First-principles data

compound  system  functional  remark  integrated s spin density within the atom's PAW sphere [electrons]  spin-up minus spin-down p occupancy of the atom's PAW sphere [electrons]  d-orbital spin population in the atom's PAW sphere [electrons]
amorphous InGaZnO4 with a low mass density of 5.53 g cm⁻³  In atom (neighbours O at 2.05, 2.09, 2.10, 2.16 and 2.20 Å; nearest metal Ga at 3.00 Å; 4.78 Å from the defect) at an O vacancy holding one H (charge 0; as H on metal; the missing O was bonded to 3 In and 1 Zn; nearest metals In at 1.8 Å, Zn at 2.2 Å, In at 2.5 Å, In at 2.7 Å and In at 2.8 Å)  LAK on r2SCAN geometries  a learned potential made the glass; it may ionize in a larger cell; this form is never the stable one in HSE06  0.002  0.000  0.000